DFT results

monoclinic Mg3PdZn (C2/m) | DFT (r2SCAN) | formation energy per atom: -0.33 eV atom⁻¹